Calculated properties

* bare W(110), reaction [CH2O]* + Mo(NtBu)2(NMe2)2 → NMe2* + [CH2O]Mo(NtBu)2(NMe2)* (Mo(NtBu)2(NMe2)2 = bis(tert-butylimido)bis(dimethylamido)molybdenum) at a full inhibitor layer of trimethoxy(propyl)silane (bound by Si(nPr)(OMe)3 → SiC5H13O2* + CH2O* + ½ H2; 2.0 per nm²), less one molecule per cell,, 1.48 nm² cell, gas at 10 Pa: transition-state theory on rev-vdW-DF2//r²SCAN+rVV10 (remark: not checked against measurements; an unconfirmed saddle; the product can fall back, so it assumes a further step that takes 1 s; the reference layer relaxed to a lower form; with estimated vibrations) log10 of the net turnover frequency in s⁻¹ at 150 °C, neglecting competing reactions -2.7, log10 of the net turnover frequency in s⁻¹ at 250 °C, neglecting competing reactions -5.6, log10 of the net turnover frequency in s⁻¹ at 350 °C, neglecting competing reactions -7.8
* reactant complex of the gas-phase abstraction Ru(C6H6)(chd) + OH → Ru(cyclo[CH2CHCHCHCHCH])(C6H6) + H2O, doublet; chd: 1,3-cyclohexadiene: PBE0-D3(BJ)//ωB97X-D3(BJ) (remark: not checked against measurements) ΔH_298 with respect to the isolated reactants -136.6 kJ/mol